Computed values

DFT (r2SCAN) run on ZnIn3Se3S in Pm-3m, #221 finished: density = 6.170 g/cm^3, average distance from each atom to its closest neighbor = 2.837 Å, unit-cell parameter a = 5.674 Å, average distance between In and its 6 nearest neighbours = 2.837 Å, average distance between Zn and its 6 nearest neighbours = 2.837 Å
DFT (PBEsol) run on Y3HoN4 in Pm-3m, #221 finished: density = 7.129 g/cm^3, average distance from each atom to its closest neighbor = 2.421 Å, unit-cell parameter a = 4.843 Å, average distance between Ho and its 6 nearest neighbours = 2.421 Å, average distance between Y and its 6 nearest neighbours = 2.421 Å
DFT (PBE) run on Tl4In4ICl3Br4 in I4mm, #107 finished: density = 5.724 g/cm^3, average distance from each atom to its closest neighbor = 3.275 Å, unit-cell parameter a = 8.044 Å, c = 16.41 Å, average distance between Cl and its 14 nearest neighbours = 3.735 Å, average distance between I and its 14 nearest neighbours = 3.772 Å
DFT (PBE) run on Li4Cl3F in Pm-3m, #221 finished: density = 2.090 g/cm^3, average distance from each atom to its closest neighbor = 2.477 Å, unit-cell parameter a = 4.955 Å, average distance between F and its 6 nearest neighbours = 2.477 Å, average distance between Cl and its 6 nearest neighbours = 2.477 Å
DFT (PBEsol) run on Ga10AlInP10As2 in P1, #1 finished: density = 4.255 g/cm^3, average distance from each atom to its closest neighbor = 2.317 Å, unit-cell parameter a = 7.766 Å, cell parameter along the b axis = 7.874 Å, c = 10.28 Å, average distance between Al and its 4 nearest neighbours = 2.414 Å
DFT (PBEsol) run on InAl3As3P in Cm finished: density = 4.012 g/cm^3, average distance from each atom to its closest neighbor = 2.427 Å, unit-cell parameter a = 8.096 Å, cell parameter along the b axis = 8.085 Å, c = 6.991 Å, conventional unit cell angle β = 125.2 °
DFT (PBE) run on NaCu4SO3 in P3m1 finished: density = 5.108 g/cm^3, average distance from each atom to its closest neighbor = 2.032 Å, unit-cell parameter a = 3.472 Å, c = 11.12 Å, average distance between S and its 4 nearest neighbours = 2.079 Å, average distance between O and its 4 nearest neighbours = 2.065 Å
DFT (PBEsol) run on K2BiSbF12 in Cmmm, #65 finished: density = 3.812 g/cm^3, average distance from each atom to its closest neighbor = 2.035 Å, unit-cell parameter a = 7.441 Å, cell parameter along the b axis = 7.577 Å, average distance between Bi and its 6 nearest neighbours = 2.012 Å, average distance between Sb and its 6 nearest neighbours = 1.899 Å